Calculated properties

Within r2SCAN-L, Pd₂Ag₂Al [Fmmm, #69] is found to have a cell volume per atom of 16 Å^3/atom.